compound & case & functional & remark & result \\
\hline
the Σ29 (520)[001] symmetric tilt grain boundary in bcc Mo & - & DFT (r2SCAN) & not checked against measurements & interfacial work of separation 4.58 J/m² \\
Σ5 (310)[001] symmetric tilt grain boundary in θ-CuAl2 & - & DFT (r2SCAN) & not checked against measurements & interfacial work of separation 2.49 J/m² \\
Σ9 (114)[1-10] symmetric tilt grain boundary in bcc W & - & RPBE & not checked against measurements & interfacial work of separation 4.78 J/m² \\
Σ11 (332) STGB with a [1$\bar{1}$0] tilt axis in fcc Cu & - & RPBE & not checked against measurements & interfacial work of separation 1.83 J/m² \\
Σ7 (321)[-111] symmetric tilt grain boundary in fcc Ir & - & DFT-PBEsol & not checked against measurements & interfacial work of separation 5.04 J/m² \\
NiSi(010)/F/NiSi(010) sandwich (MnP-type NiSi, 12.3 F atoms per nm²) & stacking from bottom to top, close-packed rows parallel & RPBE & the same calculation in r2SCAN missed its lab check; an idealized interface; a small or negative work is unsure & work of separation along the weakest cleavage plane -0.21 J/m² \\
Σ9 (221)[1-10] symmetric tilt grain boundary in bcc Nb & - & RPBE & not checked against measurements & interfacial work of separation 3.12 J/m² \\
the fcc Al(111) / 8 C atoms per nm² / fcc Al(111) junction & listed from the bottom up, close-packed rows parallel, the two leads aligned & DFT-PBEsol & the same calculation in r2SCAN missed its lab check; an idealized interface; the parted faces rebuild & work of separation along the weakest cleavage plane 2.36 J/m² \\
Σ5 (210) symmetric tilt boundary with [001] tilt axis in face-centered cubic silver & - & RPBE & not checked against measurements & interfacial work of separation 0.93 J/m² \\
the Σ9 (552)/(-1-12)[1-10] asymmetric tilt grain boundary in CsCl-type NiAl & - & DFT-PBEsol & not checked against measurements; the cut leaves faces that lie above the crystal's plain ones; may depend on the cell's size & interfacial work of separation 3.45 J/m² \\
the Σ19 (532)[-111] symmetric tilt grain boundary in CsCl-type IrAl & - & DFT (r2SCAN) & not checked against measurements; may depend on the cell's size & interfacial work of separation 3.47 J/m² \\
the (323) twin boundary in β-Sn & - & DFT-PBEsol & not checked against measurements; a lower structure may exist; may depend on the cell's size; the boundary is a wide layer & interfacial work of separation 0.91 J/m² \\
the Σ41 (540)[001] symmetric tilt grain boundary in fcc Au & - & RPBE & not checked against measurements; may depend on the cell's size & interfacial work of separation 1.12 J/m² \\
Σ9 (552)/(-1-12)[1-10] asymmetric tilt grain boundary in CsCl-type RuAl & - & RPBE & not checked against measurements & interfacial work of separation 3.22 J/m² \\
Rh/C/Rh sandwich with fcc (111) leads and an C coverage of 3.6 atoms/nm² & layers listed bottom to top, parallel close-packed rows, the two electrodes aligned & RPBE & the same calculation in r2SCAN missed its lab check; an idealized interface & work of separation along the weakest cleavage plane 3.31 J/m² \\
the C54 TiSi2(001) / 28.8 O atoms per nm² / C54 TiSi2(001) junction & listed from the bottom up, close-packed rows parallel, with a the shortest axis and c the longest & RPBE & the same calculation in r2SCAN missed its lab check; an idealized interface; a lower structure may exist & work of separation along the weakest cleavage plane 0.65 J/m² \\
the Os2Al3-type Ru2Al3(110) / 8 F atoms per nm² / Os2Al3-type Ru2Al3(110) junction & listed from the bottom up, close-packed rows parallel & RPBE & the same calculation in r2SCAN missed its lab check; an idealized interface; a lower structure may exist & work of separation along the weakest cleavage plane 1.85 J/m² \\
(20$\bar{2}$1) twin boundary in TaN with the WC structure & - & DFT-PBEsol & not checked against measurements; a lower structure may exist & interfacial work of separation 4.01 J/m² \\
Σ57 (227)[1-10] symmetric tilt grain boundary in CsCl-type RhAl & - & DFT-PBEsol & not checked against measurements & interfacial work of separation 3.61 J/m² \\